CdGeO3 ilmenite in R-3 was studied in HSE06+D3, where its calculated band gap equals 3.55 eV.
Within DD-r2SCANH with spin-orbit coupling, ordered CdSiAs<sub>0.5</sub>P<sub>1.5</sub> in C2 is found to have a calculated band gap of 1.98 eV.
Within HSE06 hybrid DFT, BaLa<sub>2</sub>O<sub>4</sub> in Cmce is found to have a calculated band gap of 3.76 eV.
Within r2SCAN meta-GGA, CaZn2O3 in Cmc21 is found to have a calculated band gap of 2.27 eV.
Ag<sub>2</sub>ZnIn<sub>2</sub>S<sub>5</sub> in Cm was studied in DD-RSH-CAM with spin-orbit coupling, where its calculated band gap equals 1.70 eV.
barium orthogermanate (Ba<sub>2</sub>GeO<sub>4</sub>) in I4/mmm was studied in r2SCAN0, where its calculated band gap equals 5.53 eV.
silver thioarsenate (Ag<sub>3</sub>AsS<sub>4</sub>) in Pmn2<sub>1</sub> was studied in HSE06 hybrid DFT, where its calculated band gap equals 1.57 eV.
SrCaSn in Pnma was studied in G0W0 with spin-orbit coupling, where its calculated band gap equals 0.81 eV.